Computed values

PBEsol run on tetragonal calcium ruthenium cobalt arsenide (CaRuCoAs₂) (I-4m2, tetragonal), (100) face, 7.9 Å thin film finished: average nearest-neighbor distance = 2.447 Å, distance between the top and bottom atomic planes of the slab = 6.493 Å, smallest interatomic separation = 2.242 Å
r2SCAN run on orthorhombic ZrGa₂ intermetallic (Cmmm, orthorhombic), (010) face, 6.4 Å thin film finished: average nearest-neighbor distance = 2.810 Å, distance between the top and bottom atomic planes of the slab = 4.402 Å, smallest interatomic separation = 2.760 Å
r2SCAN run on rhombohedral hafnium titanium carbide (HfTi₂C₂) (R-3m, rhombohedral), (11-20) face, 4.7 Å thin film finished: average nearest-neighbor distance = 2.055 Å, distance between the top and bottom atomic planes of the slab = 3.067 Å, smallest interatomic separation = 1.985 Å
HSE06 run on BaMg2S3 (Immm), (010) surface, 7.7 Å film finished: average nearest-neighbor distance = 2.584 Å, distance between the top and bottom atomic planes of the slab = 5.471 Å, smallest interatomic separation = 2.422 Å
r2SCAN run on hexagonal Ir (P6₃/mmc, hexagonal), (0001) face, 6.6 Å thin film finished: average nearest-neighbor distance = 2.687 Å, distance between the top and bottom atomic planes of the slab = 4.359 Å, smallest interatomic separation = 2.687 Å
PBEsol run on orthorhombic Mn₃Fe₂Co intermetallic (Cmm2, orthorhombic), (010) face, 3.9 Å thin film (remark: doubtful) finished: average nearest-neighbor distance = 2.308 Å, distance between the top and bottom atomic planes of the slab = 2.200 Å, smallest interatomic separation = 2.091 Å
r2SCAN run on rhombohedral NbNi₃ intermetallic (R-3m, rhombohedral), (0001) face, 12.8 Å thin film finished: average nearest-neighbor distance = 2.510 Å, distance between the top and bottom atomic planes of the slab = 10.74 Å, smallest interatomic separation = 2.479 Å
PBEsol run on hexagonal samarium copper silicide (SmCuSi) (P6₃/mmc, hexagonal), (11-20) face, 4.1 Å thin film finished: average nearest-neighbor distance = 2.508 Å, distance between the top and bottom atomic planes of the slab = 1.995 Å, smallest interatomic separation = 2.285 Å